Computed values

BaCd2LaZn2 in P-3m1 was studied in PET-OMAD-S (machine-learned potential), where its V/N equals 26.8 Å³ per atom.